We ran optB88-vdW//rev-vdW-DF2 on HCOOH* → HCO* + OH* on the Ru(0001) surface with 1.3 (Cp) nm⁻² preadsorbed (1.59 nm² cell) (remark: the same calculation in rev-vdW-DF2 missed its lab check on clean surfaces' barriers; any barrier to entering the layer is left out) and found that its apparent activation barrier, referenced to the gas-phase reactant is -0.67 eV.

We ran RPBE//rev-vdW-DF2 on the reaction HCHO* → CH2* + O* on Rh(111) precovered with 1.3 hfac per nm² (1.57 nm² cell, hfac: hexafluoroacetylacetonate) (remark: any barrier to entering the layer is left out) and found that its apparent activation barrier, referenced to the gas-phase reactant is 0.77 eV.

When HCOOH* → HCO* + OH* on CH2CHCH2-precovered Mo(110) (2.7 CH2CHCH2/nm²) (1.12 nm² cell) is calculated with RPBE//rev-vdW-DF2 (remark: any barrier to entering the layer is left out), the apparent activation barrier, referenced to the gas-phase reactant is 0.04 eV.

When the reaction CH3CH2I* → CH2CH2I* + H* on Ir(111) precovered with 1.9 hfac per nm² (1.61 nm² cell, hfac: hexafluoroacetylacetonate) is calculated with r²SCAN+rVV10//rev-vdW-DF2 (remark: the same calculation in rev-vdW-DF2 missed its lab check on clean surfaces' barriers; any barrier to entering the layer is left out), the apparent activation barrier, referenced to the gas-phase reactant is -0.77 eV.